At the hybrid DFT (HSE06) level, a Pb_{Ta} center (11-fold site) in orthorhombic Ta₅Si₃ in Fmmm (substitution level 1/20) shows a density of states within about 0.4 eV of the Fermi energy of 0.313 states/eV per atom.